Calculations on Hf4MnRh3 (space group P4/mmm) (+2.4% uniaxial strain along [110]) with r2SCAN yield a mean strain normal to the load axis of -0.753 %.

With r2SCAN, we obtain for CoNi$_{2}$InSb (space group P$\bar{6}$m2) (uniaxial [1$\bar{1}$00] strain of -1.5%) a mean strain normal to the load axis of 0.546 %.

Calculations on Cu$_{2}$ZnGaTe$_{4}$ (space group I$\bar{4}$) (uniaxial [100] strain of -1%) with r2SCAN yield a mean strain normal to the load axis of 0.318 %.

With PBEsol, we obtain for Ti7In4 (space group R-3m) (-0.5% uniaxial strain along [0001]) a mean strain normal to the load axis of 0.121 %.

With r2SCAN, we obtain for V5Ru2Fe (space group I4/mmm) (+1% uniaxial strain along [001]) a mean strain normal to the load axis of -0.261 %.

Calculations on Ruddlesden-Popper Ba2SnO4 (space group I4/mmm) (+2% uniaxial strain along [110]) with HSE06 yield a mean strain normal to the load axis of -0.435 %.

With r²SCAN+D3(BJ), we obtain for Bi$_{3}$Se$_{4}$ (space group R$\bar{3}$m) (uniaxial [0001] strain of +1%) a mean strain normal to the load axis of -0.198 %.

With r2SCAN, we obtain for Mo6Al7 (space group R-3m) (-2% uniaxial strain along [0001]) a mean strain normal to the load axis of 0.452 %.

With r2SCAN, we obtain for Hf4MgC2As (space group P-6m2) (+1.6% uniaxial strain along [0001]) a mean strain normal to the load axis of -0.315 %.

With r²SCAN+D3(BJ), we obtain for InSbSSe$_{2}$ (space group P3m1) (uniaxial [11$\bar{2}$0] strain of -1%) a mean strain normal to the load axis of 0.414 %.

Calculations on rhombohedral perovskite LaCuO$_{3}$ (uniaxial [11$\bar{2}$0] strain of +1%) with r2SCAN yield a mean strain normal to the load axis of -0.373 %.

With PBEsol, we obtain for LiIO3 (space group P63) (-1% uniaxial strain along [0001]) a mean strain normal to the load axis of 0.108 %.

With HSE06, we obtain for In$_{2}$CS (space group I$\bar{4}$2d) (uniaxial [110] strain of +3%) a mean strain normal to the load axis of -0.908 %.

With r2SCAN, we obtain for famatinite (Cu$_{3}$SbS$_{4}$) (uniaxial [001] strain of -0.5%) a mean strain normal to the load axis of 0.200 %.

Calculations on CaRh$_{3}$Ge$_{2}$ (space group P6/mmm) (uniaxial [0001] strain of -2%) with r2SCAN yield a mean strain normal to the load axis of 0.769 %.

Calculations on D019 Fe3Ga (space group P63/mmc) (+1% uniaxial strain along [0001]) with PBEsol yield a mean strain normal to the load axis of -0.194 %.